Within HSE06, CuBi3O6 (P2/m) is found to have a calculated E_LUMO − E_HOMO of 1.488 eV.